Calculated properties

compound & case & method & remark & result \\
\hline
subsurface interstitial N under the stepped Rh(211) surface & 1.4 N atoms/nm², most stable site 2.15 to 4.3 Å deep & BEEF-vdW on rescaled rev-vdW-DF2 geometries & the same calculation in rev-vdW-DF2 missed its lab check on pure metals & reaction energy ΔE for NH$_{3}$(g) → absorbed N + 3/2 H$_{2}$(g) (ΔE < 0 exothermic) 2.60 eV; relative energy (on-surface nitrogen taken as zero) 2.29 eV \\
Nb(110) with subsurface interstitial N & 1.6 N atoms/nm², lowest-energy site 2.15–4.3 Å below the surface & RPBE on rescaled rev-vdW-DF2 geometries & the same calculation in rev-vdW-DF2 missed its lab check on pure metals & reaction energy ΔE for NH$_{3}$(g) → absorbed N + 3/2 H$_{2}$(g) (ΔE < 0 exothermic) -1.24 eV; relative energy (on-surface nitrogen taken as zero) 0.19 eV \\
subsurface interstitial S under the Ru(10-11) surface & 1.5 S atoms/nm², most stable site 2.15 to 4.3 Å deep & BEEF-vdW on rescaled rev-vdW-DF2 geometries & the same calculation in rev-vdW-DF2 missed its lab check on pure metals; a host atom moved far off its site & absorption energy (S referenced to gas-phase H$_{2}$S − H$_{2}$, negative = exothermic) 2.58 eV; relative energy (on-surface sulfur taken as zero) 5.41 eV \\
C in a subsurface interstitial site below the Si-terminated (021) surface of C49-TiSi$_{2}$ & axes a < c < b, 1.2 C atoms/nm², most stable site 2.37 to 4.73 Å deep & BEEF-vdW on rescaled rev-vdW-DF2 geometries & the same calculation in rev-vdW-DF2 missed its lab check on pure metals; the real surface would probably be partly covered by its own adatoms & energy of absorption of carbon with respect to gaseous CH$_{4}$ minus 2 H$_{2}$ (negative when exothermic) 3.24 eV; relative energy (on-surface carbon taken as zero) 1.87 eV \\
subsurface interstitial O under the Ni/Si-terminated NiSi(010) surface & axes b < a < c, 1.7 O atoms/nm², most stable site 2.15 to 4.3 Å deep & rev-vdW-DF2 & this method missed its lab check on pure metals; metastable, as a structure with a displaced host atom lies lower & absorption energy (O referenced to gas-phase H$_{2}$O − H$_{2}$, negative = exothermic) 2.13 eV; relative energy (on-surface oxygen taken as zero) 3.30 eV \\